DFT results

With DD-RSH-CAM with spin-orbit coupling, we obtain for gallium orthotantalate (GaTaO4) (C2/m) a calculated DD-RSH-CAM E_g(min. direct) − E_g(fundamental) of 0.28 eV.

With DD-RSH-CAM with spin-orbit coupling, we obtain for CuPt-ordered Ga0.5Al0.5As (R3m) a calculated DD-RSH-CAM E_g(min. direct) − E_g(fundamental) of 0.00 eV.

With DD-RSH-CAM with spin-orbit coupling, we obtain for stannite Cu2CdSiTe4 (I-42m) a calculated DD-RSH-CAM E_g(min. direct) − E_g(fundamental) of 0.02 eV.

With DD-RSH-CAM with spin-orbit coupling, we obtain for Al2F9In (P-3c1) a calculated DD-RSH-CAM E_g(min. direct) − E_g(fundamental) of 0.00 eV.

Calculations on Be2O7SiY2 (P-421m) with DD-RSH-CAM with spin-orbit coupling yield a calculated DD-RSH-CAM E_g(min. direct) − E_g(fundamental) of 0.00 eV.

With DD-RSH-CAM with spin-orbit coupling, we obtain for C3In2N6 (R-3c) a calculated DD-RSH-CAM E_g(min. direct) − E_g(fundamental) of 0.00 eV.

Calculations on Sc2S3 (R-3) with DD-RSH-CAM yield a calculated DD-RSH-CAM E_g(min. direct) − E_g(fundamental) of 0.02 eV.

Calculations on CuZn2InSe4 (I-42m) with DD-RSH-CAM with spin-orbit coupling yield a calculated DD-RSH-CAM E_g(min. direct) − E_g(fundamental) of 0.00 eV.

With DD-RSH-CAM with spin-orbit coupling, we obtain for ilmenite-type zinc metasilicate a calculated DD-RSH-CAM E_g(min. direct) − E_g(fundamental) of 0.20 eV.

With DD-RSH-CAM with spin-orbit coupling, we obtain for AgAl2CuO4 (P-6m2) a calculated DD-RSH-CAM E_g(min. direct) − E_g(fundamental) of 1.38 eV.

Calculations on Sc3GaO6 (R-3) with DD-RSH-CAM with spin-orbit coupling yield a calculated DD-RSH-CAM E_g(min. direct) − E_g(fundamental) of 0.09 eV.

Calculations on P4Se5 (P21) with DD-RSH-CAM with spin-orbit coupling yield a calculated DD-RSH-CAM E_g(min. direct) − E_g(fundamental) of 0.06 eV.

Calculations on two-layer pseudowollastonite (CaSiO3) (C2/c) with DD-RSH-CAM yield a calculated DD-RSH-CAM E_g(min. direct) − E_g(fundamental) of 0.04 eV.

Calculations on sodium aluminum hexafluoride (Na3AlF6) (P21/c) with DD-RSH-CAM yield a calculated DD-RSH-CAM E_g(min. direct) − E_g(fundamental) of 0.08 eV.

With DD-RSH-CAM with spin-orbit coupling, we obtain for F6InSb (R-3) a calculated DD-RSH-CAM E_g(min. direct) − E_g(fundamental) of 0.32 eV.

With DD-RSH-CAM with spin-orbit coupling, we obtain for GaLa3O6 (Cmc21) a calculated DD-RSH-CAM E_g(min. direct) − E_g(fundamental) of 0.15 eV.

Calculations on perovskite dysprosium orthogallate with DD-RSH-CAM (remark: 4f levels left out) yield a calculated DD-RSH-CAM E_g(min. direct) − E_g(fundamental) of 0.00 eV.

With DD-RSH-CAM with spin-orbit coupling, we obtain for ZnCl2 (I-42d) a calculated DD-RSH-CAM E_g(min. direct) − E_g(fundamental) of 0.00 eV.

Calculations on LiSiB (F-43m) with DD-RSH-CAM yield a calculated DD-RSH-CAM E_g(min. direct) − E_g(fundamental) of 2.48 eV.

With DD-RSH-CAM with spin-orbit coupling, we obtain for SbScTe3 (Pnma) a calculated DD-RSH-CAM E_g(min. direct) − E_g(fundamental) of 0.03 eV.

Calculations on Cu2O2Pb (C2/c) with DD-RSH-CAM with spin-orbit coupling yield a calculated DD-RSH-CAM E_g(min. direct) − E_g(fundamental) of 0.16 eV.

With DD-RSH-CAM with spin-orbit coupling, we obtain for Ca2CdN2 (I4/mmm) a calculated DD-RSH-CAM E_g(min. direct) − E_g(fundamental) of 0.72 eV.

With DD-RSH-CAM with spin-orbit coupling, we obtain for GeK2Se3 (P-1) a calculated DD-RSH-CAM E_g(min. direct) − E_g(fundamental) of 0.13 eV.

With DD-RSH-CAM with spin-orbit coupling, we obtain for Mg2CdSe3 (Cc) a calculated DD-RSH-CAM E_g(min. direct) − E_g(fundamental) of 0.00 eV.

Calculations on CdAlSbS (Pmn21) with DD-RSH-CAM with spin-orbit coupling yield a calculated DD-RSH-CAM E_g(min. direct) − E_g(fundamental) of 0.00 eV.

With DD-RSH-CAM with spin-orbit coupling, we obtain for Cd2MgSe3 (Cc) a calculated DD-RSH-CAM E_g(min. direct) − E_g(fundamental) of 0.00 eV.

Calculations on LaSbS3 (P21/c) with DD-RSH-CAM with spin-orbit coupling yield a calculated DD-RSH-CAM E_g(min. direct) − E_g(fundamental) of 0.25 eV.

With DD-RSH-CAM with spin-orbit coupling, we obtain for AsInTeZn (R3m) a calculated DD-RSH-CAM E_g(min. direct) − E_g(fundamental) of 0.00 eV.

With DD-RSH-CAM with spin-orbit coupling, we obtain for ordered Mg0.5Cd0.5Se (P-4m2) a calculated DD-RSH-CAM E_g(min. direct) − E_g(fundamental) of 0.00 eV.

Calculations on Mg2AsN3 (Cmc21) with DD-RSH-CAM with spin-orbit coupling yield a calculated DD-RSH-CAM E_g(min. direct) − E_g(fundamental) of 0.07 eV.

Calculations on gamma-barium aluminum pentafluoride with DD-RSH-CAM with spin-orbit coupling yield a calculated DD-RSH-CAM E_g(min. direct) − E_g(fundamental) of 0.00 eV.

Calculations on La2O5Sr2 (Cmcm) with DD-RSH-CAM with spin-orbit coupling yield a calculated DD-RSH-CAM E_g(min. direct) − E_g(fundamental) of 0.09 eV.